DFT results

| Formula | Space group | System | Functional | Remark | log₁₀ cv for 50% Cl trapping at 100 °C (cv in vacancies per host atom) | log₁₀ cv for 50% Cl trapping at 400 °C (cv in vacancies per host atom) | log₁₀ cv for 50% Cl trapping at 800 °C (cv in vacancies per host atom) |
|---|---|---|---|---|---|---|---|
| tungsten mononitride (WN) | #221 | Cl trapped at a vacancy of N | r2SCAN+rVV10 on rescaled r2SCAN geometries | not checked against measurements; the lowest interstitial has a host atom off its site, which may take a high barrier to reach; in the undisturbed crystal it would dissolve less, bind to vacancies much more strongly and perhaps move faster | -42.0 | -23.0 | -14.2 |
| tungsten hemicarbide (W2C) | #162 | Cl trapped at a vacancy of C, minimum-energy site among the crystallographically distinct C positions | PBEsol on rescaled r2SCAN geometries | not checked against measurements; includes the vacancy's move to another kind of site | -11.7 | -6.8 | -4.6 |
| tantalum diboride (TaB2) | #191 | Cl trapped at a vacancy of Ta | RPBE on rescaled r2SCAN geometries | not checked against measurements; the real crystal is probably full of vacancies, unlike this ideal one; the small cell strains the interstitial, raising its energy | -59.9 | -33.8 | -21.7 |
| wolfram (W) | #223 | Cl trapped at a vacancy, minimum-energy site among the crystallographically distinct W positions | RPBE on rescaled r2SCAN geometries | not checked against measurements | -71.8 | -40.1 | -25.5 |
| niobium diboride (NbB2) | #191 | Cl trapped at a vacancy of Nb | r2SCAN | not checked against measurements; the real crystal is probably full of vacancies, unlike this ideal one; the small cell strains the interstitial, raising its energy | -69.5 | -39.1 | -25.0 |
| dinickel silicide (Ni2Si) | #62 | Cl trapped at a vacancy of Si | r2SCAN | not checked against measurements; the small cell strains the interstitial, raising its energy | -59.6 | -33.4 | -21.3 |